Calculated properties

optB88-vdW run on ScHCl in R-3m, neutral Cl vacancy, 24-atom cell finished: DOS within ~0.4 eV of EF = 0.241 states/eV per atom
DFT-LDA run on PdAu2Ag5 intermetallic in Pbam, neutral Pd-on-Au antisite defect (Pd(Au)), calculated in a cell of 32 atoms finished: DOS within ~0.4 eV of EF = 0.296 states/eV per atom
BEEF-vdW run on palladium copper oxide Pd3CuO6 in R3, neutral Cu vacancy defect (Vac(Cu)), calculated in a cell of 40 atoms finished: DOS within ~0.4 eV of EF = 0.497 states/eV per atom
GGA-PBEsol run on barium palladium germanide BaPd3Ge in Imma, Ga-for-Ge substitution (Ga(Ge)), 1 in every 6 substituted finished: DOS within ~0.4 eV of EF = 0.387 states/eV per atom